First-principles data

Formula, Space group, Case, Theory, Result
RuMnHf2, No. 225, -, PET-OMat-S (machine-learned potential), lowest zone-center optical phonon frequency (negative if imaginary) 152.8 cm^-1
AlIr2Mg2, No. 71, -, PBEsol, lowest zone-center optical phonon frequency (negative if imaginary) 83.95 cm^-1; λ 0.212; electron mean free path at room temperature 14.30 nm
PdLaSi, No. 187, +1.2% uniaxial strain along [1-100], HSE06, lowest zone-center optical phonon frequency (negative if imaginary) 100.7 cm^-1
MnSb2, No. 140, -, HSEsol, lowest zone-center optical phonon frequency (negative if imaginary) 47.54 cm^-1